Simulation summary

crystal; system; theory; remark; result
aminated monoclinic HfO2(001), with 3.8 bridging NH2 and 3.8 bridging OH per nm²; reaction N-H* + AlMe3 → N-AlMe2* + CH4 (first ligand exchange), 1.06 nm² cell; transition-state theory on r2SCAN+rVV10; this method missed its lab check on barriers; "base-10 logarithm of the forward reaction rate (s⁻¹ per vacant site) for the gaseous reactant at 1 Torr and 400 °C 4.1; log10 surface reaction rate constant (s⁻¹, from the adsorbed state, 100 °C) 0.0; log10 surface reaction rate constant (s⁻¹, from the adsorbed state, 200 °C) 2.7; log10 surface reaction rate constant (s⁻¹, from the adsorbed state, 300 °C) 4.5; log10 surface reaction rate constant (s⁻¹, from the adsorbed state, 400 °C) 5.8"
zinc-blende-structure ZnS(110), clean; etch step CH3F(g) → CH3 (on 1 S) + F (on 1 Zn) (CH3F breaking its C-F bond), 1.22 nm² supercell; transition-state theory on ωB97M-V//r2SCAN+rVV10; not checked against measurements; "log10 of the rate per vacant site in s⁻¹ for barrier crossing from the gas phase, 1 Torr and 25 °C -13.6; log10 of the rate per vacant site in s⁻¹ for barrier crossing from the gas phase, 1 Torr and 250 °C -7.0; log10 of the rate per vacant site in s⁻¹ for barrier crossing from the gas phase, 1 Torr and 600 °C -3.3; log10 k_ads→TS (s⁻¹) at 25 °C, adsorbed state as reactant -11.0; log10 k_ads→TS (s⁻¹) at 250 °C, adsorbed state as reactant -1.5; log10 k_ads→TS (s⁻¹) at 600 °C, adsorbed state as reactant 3.7"
amorphous Si2N2O with NH2, OH and NH surface densities of 1.7, 3.4 and 3.4 nm⁻², respectively; etch step (*NH)2(*O)Si(OH) + H2O(g) → (*NH)2Si(OH)2 + *OH (H2O breaking the Si-O back bond), at the silicon atom that originally has 1.62 and 1.66 Å Si-O bonds and 1.70 and 1.73 Å Si-N bonds, losing the 1.66 Å bond, 1.18 nm² per cell; transition-state theory on r2SCAN+rVV10; "this method missed its lab check on barriers; a lower path may exist; its edge-sharing tetrahedra may be unusually reactive; one patch of a glass that a learned potential made; one site of one small amorphous model; the surface is metastable, as it has a lower form"; "base-10 logarithm of the reaction rate in s⁻¹ per unoccupied site, starting from the gaseous reactant at 1 Torr and 250 °C -11.8; base-10 logarithm of the reaction rate in s⁻¹ per unoccupied site, starting from the gaseous reactant at 1 Torr and 600 °C -6.0; log10 of the elementary-step rate constant in s⁻¹ from the adsorbed state at T = 25 °C -23.1; log10 of the elementary-step rate constant in s⁻¹ from the adsorbed state at T = 250 °C -7.7; log10 of the elementary-step rate constant in s⁻¹ from the adsorbed state at T = 600 °C 0.4"
fluorine-passivated α-Al2O3(0001) with 15.3 fluorine atoms per nm²; "ligand transfer F* + TiCl4 → Cl* + TiFCl3, which hands Cl to a top Al atom (originally bonded to 3 O and 3 F; already with 1 Cl in place of as many F), 1.37 nm² supercell"; transition-state theory on rev-vdW-DF2//r2SCAN+rVV10; "r2SCAN+rVV10 missed its lab check on barriers; a higher saddle may lie on the way; a surface atom is also pulled from its site; the products lie above the transition state"; "log10 of the rate per vacant site in s⁻¹ for barrier crossing from the gas phase, 1 Torr and 150 °C -16.2; log10 of the rate per vacant site in s⁻¹ for barrier crossing from the gas phase, 1 Torr and 250 °C -12.6; log10 of the rate per vacant site in s⁻¹ for barrier crossing from the gas phase, 1 Torr and 350 °C -10.1; log10 k_ads→TS (s⁻¹) at 150 °C, adsorbed state as reactant -8.2; log10 k_ads→TS (s⁻¹) at 250 °C, adsorbed state as reactant -4.0; log10 k_ads→TS (s⁻¹) at 350 °C, adsorbed state as reactant -1.2"